First-principles data

LAK on r2SCAN geometries run on am-InGaZnO4, O atom (bonded to 1 In, 1 Ga and 1 Zn; 2.85 Å from the defect) at an O vacancy holding one H (charge +1; as H on metal; the missing O was bonded to 1 In, 1 Ga and 1 Zn; nearest metals Zn at 1.9 Å, Ga at 2.0 Å, In at 2.2 Å, Ga at 2.6 Å and Ga at 2.9 Å) (remark: such values missed their lab check; a learned potential made the glass) finished: ¹⁷O quadrupole coupling C_Q (eQV_zz/h) = 4.79 MHz
HSE06 on r2SCAN geometries run on In-Ga-Zn oxide (amorphous, 1:1:2 metal atomic ratio), O atom (bonded to 2 In and 2 Zn; 2.69 Å from the defect) at interstitial H (charge +1; as a hydroxyl; nearest metals Ga at 2.4 Å, Zn at 2.5 Å, Zn at 2.6 Å, Zn at 2.8 Å and Ga at 2.9 Å) (remark: such values missed their lab check; a learned potential made the glass) finished: ¹⁷O quadrupole coupling C_Q (eQV_zz/h) = -2.02 MHz
r2SCAN run on In-Ga-Zn oxide (amorphous, 3:1:2 metal atomic ratio), O atom (neighbours Ga at 1.82 Å (which has 4 O), In at 2.11 Å (5 O), Zn at 2.18 Å (4 O), In at 2.22 Å (6 O); 1.58 Å from the defect) at an O vacancy (charge +2; the missing O was bonded to 1 In, 2 Ga and 1 Zn; nearest metals Zn at 2.0 Å, In at 2.1 Å, Ga at 2.2 Å, Ga at 2.3 Å and In at 3.7 Å) (remark: such values missed their lab check; a learned potential made the glass; includes a lasting rearrangement of the glass) finished: ¹⁷O quadrupole coupling C_Q (eQV_zz/h) = 1.97 MHz, η (EFG) = 0.23
LAK on r2SCAN geometries run on In-Ga-Zn oxide (amorphous, 1:3:2 metal atomic ratio), O atom (bonded to 1 In, 1 Ga and 2 Zn; 2.96 Å from the defect) at an O vacancy holding two H (charge +2; as one H on metal and a hydroxyl; the missing O was bonded to 2 Ga and 1 Zn; nearest metals Ga at 1.7 Å, Zn at 1.9 Å, Ga at 2.5 Å, Ga at 3.1 Å and In at 3.5 Å) (remark: such values missed their lab check; a learned potential made the glass) finished: ¹⁷O quadrupole coupling C_Q (eQV_zz/h) = -4.23 MHz